Simulation summary

When S replacing Al at the (101)[010] STGB in θ-CuAl$_{2}$ (areal solute density 1/0.92 nm⁻²) is calculated with DFT-PBEsol (remark: not checked against measurements; a lower structure of the clean boundary exists), the segregation energy from a substitutional site in bulk CuAl2 (negative if bound) (most stable site) is -0.41 eV.